DFT results

Task: estimate the HSE result for Mg incorporated on the Ti sublattice in ZnTi2N MAX phase (1 in 16) (remark: doubtful: it includes the strain energy of another functional's geometry).
Answer: substitution energy 1.77 eV

Q: What does r2SCAN+SOC give for Na incorporated on the Ca sublattice in FeCaPN (space group P4/nmm) (1 in 8) (remark: doubtful: it includes the strain energy of another functional's geometry)?
A: The substitution energy is 2.27 eV.

Q: What does MS0 give for Ge incorporated on the N sublattice (site 3 of 4) in In3N2P (space group P1) (1 in 8) (remark: doubtful: it includes the strain energy of another functional's geometry)?
A: The substitution energy is 0.78 eV.

Task: estimate the r²SCAN result for Ge incorporated on the Al sublattice (site 1 of 2) in Al3Pd4Ti (space group R-3m) (1 in 12).
Answer: substitution energy 1.68 eV

Task: estimate the r²SCAN result for Zn incorporated on the Hg sublattice in HgSr2O2Br2 (space group C2/m) (1 in 4).
Answer: substitution energy -1.55 eV

Task: estimate the GGA-PBEsol result for Ir substituting for Co in CoNi (space group I41/amd) (1 in 16).
Answer: substitution energy 0.16 eV

Q: What does MACE-MPA-0+D3(BJ) (machine-learned potential) give for As incorporated on the S sublattice (site 2 of 3) in Cd4S3Te (space group R3m) (1 in 12)?
A: The substitution energy is 1.59 eV.

Q: What does r2SCAN+rVV10 give for As substituting for Si in ZrPd2Si2 (space group I4/mmm) (1 in 10)?
A: The substitution energy is 0.57 eV.

Task: estimate the HSE result for N incorporated on the O sublattice (5-fold site) in CsIO3 (space group Pmn2_1) (1 in 18).
Answer: substitution energy 4.88 eV

Task: estimate the HSE result for Ba incorporated on the Rb sublattice in AgPdRb2F6 (space group I4/mmm) (1 in 6) (remark: doubtful: a missing or small moment may come from starting with too little spin, or none).
Answer: substitution energy -3.57 eV

Q: What does PET-OMat-S (machine-learned potential) give for Sn incorporated on the Bi sublattice in BiScCa2O6 (space group P2_1/c) (1 in 4)?
A: The substitution energy is -1.14 eV.

Q: What does GGA-PBEsol give for Y incorporated on the Yb sublattice in Os2Yb (space group P6_3/mmc) (1 in 12)?
A: The substitution energy is -0.41 eV.

Q: What does r2SCAN+SOC give for In substituting for Zn (next to 4 Au, 4 Ir and 6 Zn) in Ir2AuZn3 (space group P4/mmm) (1 in 12) (remark: doubtful: it includes the strain energy of another functional's geometry)?
A: The substitution energy is 0.41 eV.

Task: estimate the GGA-PBEsol result for In incorporated on the Pb sublattice (site 2 of 3) in Pb4Se3Te (space group Imm2) (1 in 16).
Answer: substitution energy 0.38 eV

Task: estimate the PET-MAD-S 1.6 (machine-learned potential) result for Zn substituting for Al (site 2 of 2) in D022 VAl3 (space group I4/mmm) (1 in 27).
Answer: substitution energy 0.36 eV

Task: estimate the r²SCAN result for Se substituting for Cl in a sheet of Li2HfCl6 (1 in 24).
Answer: substitution energy 3.09 eV